Simulation summary

With r2SCAN+rVV10, we obtain for the reaction Hf(NMe2)4 → Hf(NMe2)3* + NMe2* (Hf(NMe2)4 = tetrakis(dimethylamido)hafnium) at a full inhibitor layer of aniline (bound by aniline → C6H6N* + ½ H2; 2.0 per nm²) on clean cobalt (0001) surface (1.47 nm² surface unit cell) (remark: the inhibitors move aside, over an unknown barrier) a partial charge of the reacting Co atom at the transition state from Bader analysis of 0.12 e, a partial charge of the reacting Hf atom at the transition state from Bader analysis of 2.44 e and a partial charge of the reacting N atom at the transition state from Bader analysis of -1.17 e.
With r2SCAN+rVV10, we obtain for the reaction H2 → H* + H* on wurtzite CoO(0001) with 5.7 bridging OH per nm² (a model of cobalt's native oxide) (1.40 nm² cell) a partial charge of the reacting Co atom at the transition state from Bader analysis of 1.24 e and a partial charge of the reacting O atom at the transition state from Bader analysis of -1.22 e.